r²SCAN+rVV10 predicts that monoclinic PuBr4 [C2/m] has an energy above the convex hull of 28 meV per atom, an energy of cohesion of 3.48 eV atom⁻¹, a ρ_calc of 5.68 g/cm³ and a formation enthalpy with spin-orbit coupling of -1.568 eV atom⁻¹.